First-principles data

Formula & Case & Method & Remark & Thermodynamic threshold energy at 0 K [eV] \\
\hline
gas-phase dissociative ionization e⁻ + HfEt → Hf + C2H5⁺ + 2 e⁻ & - & ωB97M-V//ωB97X-D3(BJ) & not checked against measurements; an atom's spin-orbit lowering may be too small & 10.70 \\
gas-phase dissociative electron attachment e⁻ + SnMe2(OH)2 → SnMe(OH)2 + CH3⁻ & - & B2GP-PLYP-D3(BJ)//ωB97X-D3(BJ) & not checked against measurements & 2.88 \\
the gas-phase dissociative ionization e⁻ + AuS → Au + S⁺ + 2 e⁻ & - & r2SCAN-D4//ωB97X-D3(BJ) & not checked against measurements; includes a large, rough spin-orbit shift & 13.41 \\
reaction Ni(OAc)2(g) + e⁻ → Ni(OAc)⁻(g) + OAc(g) & - & r2SCAN-D4//ωB97X-D3(BJ) & not checked against measurements; a ground state's spin is unsure & 3.24 \\
gas-phase fragmentation of AlCl2(OSiH3) into separated SiH3O⁺ (isomerized) and AlCl2⁻ ions by inelastic electron scattering & - & CCSD(T)//ωB97X-D3(BJ) & not checked against measurements & 9.61 \\
electron-attachment-induced fragmentation of vapor-phase CrOF into CrO⁻ and neutral F & - & PBE0-D3(BJ)//ωB97X-D3(BJ) & not checked against measurements; a ground state's spin is unsure & 4.27 \\
electron-attachment-induced fragmentation of vapor-phase MoBr3 into MoBr2⁻ and neutral Br & - & r2SCAN-D4//ωB97X-D3(BJ) & not checked against measurements & 0.89 \\
gas-phase dissociative electron attachment e⁻ + n-C3F7OCH3 → C2F5⁻ + CH3OCF2 & parent molecule: heptafluoropropyl methyl ether & ωB97M-V//ωB97X-D3(BJ) & not checked against measurements & 2.04 \\
gas-phase ion-pair formation e⁻ + TeH(NMe2) → Te(NMe2)⁺ + H⁻ + e⁻ & - & B2GP-PLYP-D3(BJ)//ωB97X-D3(BJ) & not checked against measurements & 9.31 \\
gas-phase dissociative electron attachment e⁻ + TeHEt → TeH⁻ + C2H5 & - & B2GP-PLYP-D3(BJ)//ωB97X-D3(BJ) & not checked against measurements & 0.15 \\
the gas-phase ion-pair formation e⁻ + Mg(OAc) → Mg⁺ + OAc⁻ + e⁻ & - & PBE0-D3(BJ)//ωB97X-D3(BJ) & not checked against measurements & 8.07 \\
gas-phase ion-pair formation e⁻ + GaCl2(dmae) → GaCl2⁻ + dmae⁺ (rearranged) + e⁻ & dmae: 2-dimethylaminoethoxo & ωB97M-V//ωB97X-D3(BJ) & not checked against measurements & 6.50 \\
electron-attachment-induced fragmentation of vapor-phase BH2Br into BHBr⁻ and neutral H & - & ωB97M-V//ωB97X-D3(BJ) & not checked against measurements & 3.53 \\
reaction W(CO)5(NH3)(g) + e⁻ → W(CO)4(NH3)⁻(g) + CO(g) & - & r2SCAN-D4//ωB97X-D3(BJ) & not checked against measurements & 0.52 \\
gas-phase dissociative ionization e⁻ + C3H8 → nPr⁺ (rearranged) + H + 2 e⁻ & parent molecule: propane & PBE0-D3(BJ)//ωB97X-D3(BJ) & - & 11.34 \\
reaction InCl2(NH3)(g) + e⁻ → InCl2⁺(g) + NH3(g) + 2e⁻ & - & B2GP-PLYP-D3(BJ)//ωB97X-D3(BJ) & not checked against measurements & 9.00 \\
the gas-phase dissociative ionization e⁻ + Mo(O)MeCl → Mo(O)Me⁺ + Cl + 2 e⁻ & - & r2SCAN-D4//ωB97X-D3(BJ) & not checked against measurements & 12.28 \\
gas-phase ion-pair formation e⁻ + SiHMe2Cl → SiHMeCl⁺ + CH3⁻ + e⁻ & - & ωB97M-V//ωB97X-D3(BJ) & not checked against measurements & 11.05 \\
gas-phase dissociative ionization e⁻ + Fe(CO)3(SMe2) → Fe(CO)3 + Me2S⁺ + 2 e⁻ & - & B2GP-PLYP-D3(BJ)//ωB97X-D3(BJ) & not checked against measurements; a ground state's spin is unsure; spin-contaminated & 9.55 \\
electron-induced fragmentation of a free Si(NCO) molecule into a singly charged silicon cation, neutral NCO and 2 outgoing electrons & - & ωB97M-V//ωB97X-D3(BJ) & not checked against measurements & 12.61 \\
reaction LaI2(OH)(g) + e⁻ → LaI2⁺(g) + OH⁻(g) + e⁻ & - & PBE0-D3(BJ)//ωB97X-D3(BJ) & not checked against measurements & 9.70 \\
gas-phase ion-pair formation e⁻ + AlH3(NHMe2) → AlH3⁻ + HNMe2⁺ + e⁻ & - & r2SCAN-D4//ωB97X-D3(BJ) & not checked against measurements & 8.78 \\
dissociative electron ionisation of an isolated NI2 molecule giving neutral NI, I⁺ and 2 outgoing electrons & - & ωB97M-V//ωB97X-D3(BJ) & not checked against measurements & 11.50 \\
the gas-phase ion-pair formation e⁻ + Ir(EtCp)(CO) → Ir(EtCp)⁻ + CO⁺ + e⁻ & - & ωB97M-V//ωB97X-D3(BJ) & not checked against measurements; a ground state's spin is unsure & 15.93 \\
gas-phase dissociative ionization e⁻ + SnMeCl3 → SnCl3 + CH3⁺ + 2 e⁻ & - & r2SCAN-D4//ωB97X-D3(BJ) & not checked against measurements & 12.75 \\
breakup of a free B(NH2) molecule into atomic boron and NH2⁻ on electron capture & - & B2GP-PLYP-D3(BJ)//ωB97X-D3(BJ) & not checked against measurements & 4.86 \\
dissociative electron ionisation of an isolated RuOBr2 molecule giving neutral RuBr2, O⁺ and 2 outgoing electrons & - & CCSD(T)//ωB97X-D3(BJ) & not checked against measurements; a large triples correction; a ground state's spin is unsure; spin-contaminated & 17.95 \\
gas-phase dissociative electron attachment e⁻ + Sn(tBu)(NMe2)3 → Sn(tBu)(NMe2)2⁻ + NMe2 & - & ωB97M-V//ωB97X-D3(BJ) & not checked against measurements & 0.44 \\
reaction Zr(NH2)2(g) + e⁻ → Zr(NH2)⁻(g) + NH2(g) & - & ωB97M-V//ωB97X-D3(BJ) & not checked against measurements; a ground state's spin is unsure; spin-contaminated & 3.81 \\
gas-phase dissociative electron attachment e⁻ + IrMe(CO)2 → Ir(CO)2 + CH3⁻ & - & B2GP-PLYP-D3(BJ)//ωB97X-D3(BJ) & not checked against measurements & 2.44 \\
dissociative electron ionisation of an isolated C2F5I molecule giving neutral CF3CFI, F⁺ and 2 outgoing electrons & parent molecule: pentafluoroiodoethane & r2SCAN-D4//ωB97X-D3(BJ) & - & 22.26 \\
gas-phase dissociative ionization e⁻ + BH2(OtBu) → BH(OtBu)⁺ + H + 2 e⁻ & - & ωB97M-V//ωB97X-D3(BJ) & not checked against measurements & 10.06 \\